Calculated properties

According to HSE06, the (010) surface of TiV4Cr (C2/m) (10.4 Å film) (remark: doubtful: it includes the strain energy of another functional's geometry) has a surface energy per unit area of 2.45 J/m2.

At the r2SCAN level, the (100) surface of VNiSi (Pnma) (5.9 Å film) (remark: doubtful: it includes the strain energy of another functional's geometry) shows a surface energy per unit area of 2.89 J/m2.

According to SOGGA, the Cd2Hg2ZnS5(010) surface (Cm) (6.1 Å film) (remark: doubtful: it includes the strain energy of another functional's geometry) has a surface energy per unit area of 0.38 J/m2.

At the PET-OMat-S (machine-learned potential) level, the (10-10) surface of Na3Bi (P-3c1) (13.5 Å film) shows a surface energy per unit area of 0.31 J/m2.

At the SevenNet-0 (machine-learned potential) level, the (101) surface of BaMn2Ge2 (I4/mmm) (7.7 Å film) shows a surface energy per unit area of 0.48 J/m2.

At the r2SCAN level, the CaSnF6(001) surface (Fm-3m) (8.4 Å film) shows a surface energy per unit area of 0.34 J/m2.

At the PBEsol+D3(BJ) level, the Ga3Al2As2Sb3(100) surface (I-4m2) (6.3 Å film) (remark: doubtful: it includes the strain energy of another functional's geometry) shows a surface energy per unit area of 0.93 J/m2.

According to PBEsol, the (010) surface of ScPd6Ga2 (C2/m) (4.5 Å film) has a surface energy per unit area of 1.30 J/m2.

At the MACE-MPA-0 (machine-learned potential) level, the Ba2Ag(101) surface (I4/mmm) (11.7 Å film) shows a surface energy per unit area of 0.35 J/m2.

According to LDA, the Y3RhNi(010) surface (P21/m) (3.9 Å film) (remark: doubtful: it includes the strain energy of another functional's geometry) has a surface energy per unit area of 1.37 J/m2.

According to PET-OMat-S (machine-learned potential), the Hg2ZnS3(100) surface (Cmc21) (6.0 Å film) has a surface energy per unit area of 0.19 J/m2.

At the GAM level, the (001) surface of Sc2CoSiGe (C2/m) (8.3 Å film) (remark: doubtful: it includes the strain energy of another functional's geometry) shows a surface energy per unit area of 1.38 J/m2.

At the SCAN+rVV10 level, the (110) surface of MgSc3In2 (P4/mmm) (7.5 Å film) (remark: doubtful: it includes the strain energy of another functional's geometry) shows a surface energy per unit area of 1.29 J/m2.

At the PBEsol level, the (010) surface of BaMnF4 (Cmc21) (22.6 Å film) (remark: not the ground state) shows a surface energy per unit area of 0.32 J/m2.

According to LDA, the Y4ScAs5(100) surface (I4/m) (9.0 Å film) (remark: doubtful: it includes the strain energy of another functional's geometry) has a surface energy per unit area of 1.19 J/m2.

At the HSE06 level, the Pd3Au2Al(010) surface (Cmmm) (18.6 Å film) (remark: doubtful: it includes the strain energy of another functional's geometry) shows a surface energy per unit area of 1.41 J/m2.

According to r2SCAN+rVV10, the (010) surface of Co2Pt2NiAl (C2/m) (3.7 Å film) (remark: doubtful: it includes the strain energy of another functional's geometry) has a surface energy per unit area of 2.34 J/m2.

According to r2SCAN+SOC, the RuRh3(0001) surface (P63/mmc) (6.5 Å film) has a surface energy per unit area of 2.41 J/m2.

At the r2SCAN level, the Ta2WCu(110) surface (P4/mmm) (4.6 Å film) shows a surface energy per unit area of 2.54 J/m2.

At the AM05 level, the (100) surface of Sr2Pt2In (C2/c) (19.9 Å film) (remark: doubtful: it includes the strain energy of another functional's geometry) shows a surface energy per unit area of 1.04 J/m2.

At the r2SCAN+rVV10+SOC level, the SrPtAs(110) surface (I41md) (13.6 Å film) (remark: doubtful: it includes the strain energy of another functional's geometry) shows a surface energy per unit area of 1.02 J/m2.

According to r2SCAN, the Ti4Ru5Sn(110) surface (P4/mmm) (4.3 Å film) has a surface energy per unit area of 2.24 J/m2.

According to PET-OMat-S (machine-learned potential), the (001) surface of Rb2SrSnTe4 (I-42m) (11.9 Å film) has a surface energy per unit area of 0.37 J/m2.

At the PBEsol level, the MgNbZn2(110) surface (P4/mmm) (8.3 Å film) shows a surface energy per unit area of 1.43 J/m2.

According to MACE-MPA-0 (machine-learned potential), the (10-10) surface of AlGeO3 (P-31m) (12.6 Å film) has a surface energy per unit area of 1.02 J/m2.

According to HSE06, the (10-11) surface of Co2Cu2Al (R-3m) (8.8 Å film) (remark: doubtful: it includes the strain energy of another functional's geometry) has a surface energy per unit area of -0.71 J/m2.

At the N12 level, the CaLa2Zn(001) surface (Immm) (12.3 Å film) shows a surface energy per unit area of 1.02 J/m2.

At the PBEsol level, the HfZrSn(100) surface (P4/nmm) (10.2 Å film) shows a surface energy per unit area of 1.93 J/m2.

According to PBEsol+D3, the K2MgH4(001) surface (I4/mmm) (13.4 Å film) (remark: doubtful: it includes the strain energy of another functional's geometry) has a surface energy per unit area of 0.25 J/m2.

At the r2SCAN level, the (11-20) surface of RbHgBiBr6 (P312) (11.0 Å film) (remark: doubtful: the cells may differ in a second way, such as a distortion that only some of them made, so their differences needn't come from the stated change) shows a surface energy per unit area of 0.11 J/m2.

At the SevenNet-0 (machine-learned potential) level, the (110) surface of PdTl2F6 (Fm-3m) (6.0 Å film) shows a surface energy per unit area of 0.12 J/m2.

At the r2SCAN level, the NiAgCu4(10-10) surface (P-3m1) (9.0 Å film) shows a surface energy per unit area of 1.45 J/m2.